Rh2Pt4Sb [C2/m] | r²SCAN | L* value 86 | a* coordinate in CIELAB color space -1 | color parameter b* 4 | CIELAB chroma C* 4
orthorhombic Y₃Pd₂Ga₇ [Cmmm, No. 65] | r²SCAN | L* value 83 | a* coordinate in CIELAB color space -2 | color parameter b* 8 | CIELAB chroma C* 8